Computed values

CdGa4As4Se (R3m) | r²SCAN | √⟨u_c²⟩ of Cd at 298 K: 0.113 Å | rms vibrational amplitude of cadmium in a direction perpendicular to c at 298 K: 0.141 Å | √⟨u_c²⟩ of Ga at 298 K: 0.098 Å | rms vibrational amplitude of gallium in a direction perpendicular to c at 298 K: 0.097 Å | √⟨u_c²⟩ of As at 298 K: 0.092 Å | rms vibrational amplitude of arsenic in a direction perpendicular to c at 298 K: 0.091 Å
VP2S6 (P1) | r2SCAN+rVV10 | rms vibrational amplitude of V in the a direction at 298 K: 0.092 Å | square root of the b-axis mean-square displacement of V at 298 K: 0.086 Å | √⟨u_c²⟩ of V at 298 K: 0.110 Å | rms vibrational amplitude of P in the a direction at 298 K: 0.087 Å | square root of the b-axis mean-square displacement of P at 298 K: 0.088 Å | √⟨u_c²⟩ of P at 298 K: 0.100 Å